At the TASK on r2SCAN geometries level, GaAlAs2 (P-4m2) with Si on 6.25% of the Ga sites (6.8×10²⁰ cm⁻³) (ordered alloy, periodic array of neutral dopants, at the undoped r2SCAN lattice, no spin-orbit coupling) (remark: not checked against measurements) shows an EF − EC (rigid-band approximation, undoped host at the same electron concentration) of 0.464 eV and a rigid-band DOS at EF of the host at the same n-type carrier concentration of 4.3e+21 per eV per cm³.
According to HSE06 on r2SCAN geometries, MgZnO2 (Pmc21) with 6.25% of the O sites occupied by Cl (2.6×10²¹ cm⁻³) (ordered alloy, periodic array of neutral dopants, site beside 2 Mg and 2 Zn, at the undoped r2SCAN lattice, site symmetry m, no spin-orbit coupling) (remark: not checked against measurements; another form is close in energy, and other methods may prefer it) has a Fermi energy measured from the bottom of the conduction band of 1.657 eV.
According to LAK on r2SCAN geometries, MgZnO2 (Pmc21) with 12.5% of the Zn sites occupied by Ga (2.6×10²¹ cm⁻³) (ordered alloy, neutral dopants in a periodic supercell, undoped r2SCAN lattice parameters, without SOC) (remark: not checked against measurements) has an EF − EC (undoped host with the same number of electrons in jellium) of 1.561 eV.
At the LAK on r2SCAN geometries level, Hf-doped GaN (P63mc, 6.25% of Ga sites substituted, 2.7×10²¹ cm⁻³) (periodic dopants in charge state q = 0, undoped lattice parameters from r2SCAN, w/o SOC) (remark: not checked against measurements; the Fermi level is uncertain) shows a Fermi energy measured from the bottom of the conduction band of 1.761 eV.